Computed values

With MACE-MPA-0 (machine-learned potential), we obtain for rhombohedral ordered Sc0.5Ga0.5N (space group R-3m) (+2.4% uniaxial strain along [11-20], other dimensions held) an energy relative to the unstrained cell of 6.769 meV/atom and a uniaxial stress, positive in tension of 8.323 GPa.